First-principles data

Q: What does B3LYP-D4/C-PCM give for the second intermediate in the aqueous cleavage of the Si-Sb bond of Si(OH)3-SbH2 (a cluster model of antimony-doped silicon) by HF (3 further explicit waters, etchant at 1 mol/L, associative path; at this point: with the bond broken and a new group on the center)?
A: The Si-Sb distance (bond to the leaving group) is 4.816 Å, the Si-F distance (new bond) is 1.608 Å and the angle between the new bond and the bond to the leaving group is 130 degrees.

Q: What does B3LYP-D4/C-PCM give for the second intermediate in the aqueous cleavage of the Si-Sb bond of Si(OH)3-SbH2 (a cluster model of antimony-doped silicon) by water (3 further explicit waters, in pure water, associative path; at this point: with the bond broken and a new group on the center)?
A: The Si-Sb distance (bond to the leaving group) is 4.246 Å.